| compound | symmetry | case | functional | remark | result |
|---|---|---|---|---|---|
| TiAl5 intermetallic | Cmmm, #65 | (010) facet, d_slab = 12.5 Å | BEEF-vdW | doubtful: it includes the strain energy of another functional's geometry | specific surface energy 1.1 J/m^2 |
| scheelite-type YAsO4 | I41/a | - | GGA-PBEsol | - | hole effective mass (harmonic mean over directions) 1.743 m0; Hill-averaged shear modulus GH 73.14 GPa; VRH Young's modulus 189.8 GPa; elastic stiffness constant C11 271.2 GPa; elastic stiffness constant C12 129.6 GPa; elastic stiffness constant C13 98.49 GPa |
| HfTi3Cu2 intermetallic | P4mm, #99 | neutral missing copper atom (VCu) (13-fold site), 24-atom simulation cell, with respect to the elemental phases | HSE | doubtful: it includes the strain energy of another functional's geometry | defect formation energy 1.5 eV |
| TiSn3SAsSe6 | Cm, #8 | short dopant–dopant distance | HSE06+D3(BJ) | - | DOS near EF (about ±0.4 eV) 0.193 states/eV per atom |
| Mg2Zn4Se3Te3 | Cm | Bi substituting for Te (next to 4 Zn), 1 in 9 | r²SCAN | - | unit-cell parameter a 15.88 angstrom; b-axis lattice constant 4.164 angstrom; lattice parameter c 10.20 angstrom; average nearest-neighbor distance at the 4-coordinate dopant site 2.696 angstrom; change in average atomic volume 0.316 % |
| SnGe2Si3C2 | Cm, #8 | - | r²SCAN | - | density ρ 4.563 g cm⁻³; mean distance to the closest neighbouring atom 2.162 angstrom; unit-cell parameter a 7.300 angstrom; b-axis lattice constant 7.170 angstrom; lattice parameter c 10.97 angstrom; conventional unit cell angle β 109.4 deg |
| HfAuIn intermetallic | P-6m2, #187 | - | GGA-PBEsol | - | frequency of the lowest Γ-point optical mode (negative values denote imaginary frequencies) 41.88 cm-1 |
| ZnSbI | Cmcm, #63 | - | TASK | - | hole effective mass (harmonic mean over directions) 0.308 m0 |
| TaO2 (tantalum dioxide) | P21/c, #14 | (001) facet, d_slab = 7.6 Å | HSE | - | work function Φ 4.4 eV |
| cadmium mercury zinc sulfide (Cd4HgZnS6) | P3m1, #156 | neutral cadmium interstitial (Cd_i), 36-atom supercell | HSE | - | calculated maximum gap around the Fermi energy 1.330 eV; calculated highest occupied to lowest unoccupied eigenvalue gap 1.330 eV |
| Pb3Se2Te | P2/m | - | r²SCAN | - | cell volume per atom 31 Å³/atom |
| C40 titanium disilicide | P6222, #180 | (0001) facet, d_slab = 6.5 Å | TM | - | DOS near EF (about ±0.2 eV) 0.789 states/eV per atom |
| Ti2CoNi3Al10 intermetallic | Amm2, #38 | - | rMS-RPBEl | doubtful: it includes the strain energy of another functional's geometry | E_form -0.5 eV/atom |
| chalcopyrite MgSiP2 | I-42d | Ir substituting for Mg, 1 in 10 | r²SCAN | - | net magnetic moment of the simulation cell (spin only) 0.999 μB; maximum local spin moment 0.394 μB |
| LiScAuAl intermetallic | F-43m, #216 | (110) facet, d_slab = 4.5 Å | GGA-PBEsol | - | conduction band minimum below the vacuum level 3.5 eV |
| barium titanium ruthenium oxide (Ba2TiRuO6) | P4/mmm, #123 | neutral oxygen interstitial (O_i), 30-atom supercell | r²SCAN | - | largest displacement of a host atom 0.901 angstrom |
| Cr2Se2ClI | Pmm2, #25 | 2D sheet, layer count 1 | DFT-LDA | doubtful: it includes the strain energy of another functional's geometry | E_form -0.7 eV/atom |
| InGa2AlAs4 | I-42m | neutral Li interstitial, 32-atom cell | HSE | - | calculated maximum gap around the Fermi energy 1.314 eV; calculated highest occupied to lowest unoccupied eigenvalue gap 0.000 eV |
| Au2CuZn4 intermetallic | R-3m, #166 | neutral missing zinc atom (VZn) (13-fold site), 28-atom supercell | r²SCAN | - | mean outward relaxation of the nearest neighbours around the defect -0.041 angstrom; largest displacement of a host atom 0.070 angstrom |
| La4PS3 | I4/mmm, #139 | - | DFT-LDA | doubtful: it includes the strain energy of another functional's geometry | E_form -2.2 eV/atom |
| cesium potassium indium bromide (CsK2InBr4) | I4/mmm, #139 | - | r2SCAN+rVV10 | - | cell volume per atom 39 Å³/atom |
| AgGa2AsSe2 | I-4m2 | Sn substituting for Ga, 1 in 10 | r²SCAN | - | unit-cell parameter a 4.038 angstrom; lattice parameter c 18.22 angstrom; average nearest-neighbor distance at the 4-coordinate dopant site 2.708 angstrom; change in average atomic volume 2.176 % |
| IrRh5Sn8 | P-1 | - | GGA-PBEsol | - | density ρ 10.02 g cm⁻³; mean distance to the closest neighbouring atom 2.656 angstrom; unit-cell parameter a 6.640 angstrom; b-axis lattice constant 6.774 angstrom; lattice parameter c 6.779 angstrom; avg. distance from Rh to its 8 NNs 2.737 angstrom |
| YNiO3 (yttrium nickelate) | R-3c, #167 | neutral nickel-on-yttrium antisite defect (NiY), 40-atom simulation cell, with respect to the elemental phases | r²SCAN | doubtful: the cell's symmetry or starting geometry may have kept it from a lower structure | defect formation energy 9.3 eV |
| Zr5V2C2N5 | P1 | neutral N vacancy (site 5 of 5), 28-atom cell | r²SCAN | doubtful: the cells may differ in a second way, such as a distortion that only some of them made, so their differences needn't come from the stated change | DOS near EF (about ±0.4 eV) 0.367 states/eV per atom |
| SrAu2Zn2 intermetallic | P4/nmm, #129 | (100) facet, d_slab = 4.5 Å | GAM | - | work function Φ 3.4 eV |
| platinum palladium telluride (PtPd3Te8) | C2/m, #12 | substitutional phosphorus impurity at the tellurium site (PTe) (site 2 of 3), substituted fraction x = 1/24 | GGA-PBEsol | - | ΔE_sub 0.6 eV |
| PuOsB4 | Cmmm | - | r²SCAN | not the ground state | DOS near EF (about ±0.4 eV) 0.394 states/eV per atom; spin polarization near EF 50.72 %; maximum local spin moment 4.676 μB |
| indium gallium aluminum antimonide (InGaAl3Sb5) | Cm, #8 | - | GGA-PBEsol | - | bulk modulus B 51 GPa |
| calcium lanthanum arsenide (CaLa2As2) | P4/mbm, #127 | - | PET-OMat-S (machine-learned potential) | - | bulk modulus B 53 GPa |
| Sc3GeS2 | P-3m1, #164 | (11-20) facet, d_slab = 3.7 Å | HSE12+SOC | - | DOS near EF (about ±0.2 eV) 0.379 states/eV per atom |
| IrPt intermetallic | P4/nmm, #129 | neutral missing iridium atom (VIr), platinum-rich, 32 atoms/cell | r²SCAN | - | defect formation energy 1.0 eV |